Crystal & Symmetry & System & Functional & Remark & Formation energy E_f [eV] \\
\hline
RbAu3Si & R3 & neutral point defect V_Au, 35-atom cell, from the pure elements & DFT (r2SCAN) & - & 0.29 \\
LaGaSe2 & C2 & neutral point defect V_La, 32-atom cell, from the pure elements & DFT (LDA) & doubtful: it includes the strain energy of another functional's geometry & 5.81 \\
Ag3VSe4 & P-43m & neutral V vacancy, 32-atom cell, from the pure elements & MACE-MPA-0 (machine-learned potential) & - & 3.99 \\
Ga2Al4AsSb5 & Pmm2 & neutral point defect V_Al (site 2 of 3), 24-atom cell, from the pure elements & DFT (r2SCAN) & doubtful & 2.73 \\
Nb4Ru5Zn & P4/mmm & neutral point defect Nb_Ru (next to 8 Nb and 6 Ru), 40-atom cell, from the pure elements & DFT-PBEsol & doubtful: the cell isn't fully relaxed & -0.37 \\
MgCu2GeSe4 & I-42m & neutral point defect Cu_Mg, 32-atom cell, from the pure elements & hybrid DFT (HSE06) & doubtful: it includes the strain energy of another functional's geometry & 2.58 \\
Pb5Sn3S8 & Pmm2 & neutral Sn-on-Pb antisite (site 1 of 4), 32-atom cell, from the pure elements & PET-OMAD-S (machine-learned potential) & - & 0.17 \\
Ni4AuIn & F-43m & neutral point defect V_Ni, 24-atom cell, from the pure elements & r²SCAN+rVV10 & doubtful & 0.50 \\
Sn4S3Se2Te3 & P3m1 & neutral point defect V_Sn (site 2 of 4), 36-atom cell, from the pure elements & rVV10 & doubtful: a reported test of magnetic order or of stability may not show what is said of it & 0.48 \\
GaAlAsSb & P3m1 & neutral point defect Ga_Sb (next to 4 Ga), 36-atom cell, from the pure elements & AM05 & doubtful: it includes the strain energy of another functional's geometry & 0.98 \\
In5GaSe6 & P3m1 & neutral point defect V_In (site 2 of 5), 36-atom cell, from the pure elements & HSE06+D3(BJ) & doubtful: it includes the strain energy of another functional's geometry & 3.11 \\
Li2TeCl6 & P-31m & neutral point defect V_Li, 27-atom cell, from the pure elements & rVV10 & - & 4.40 \\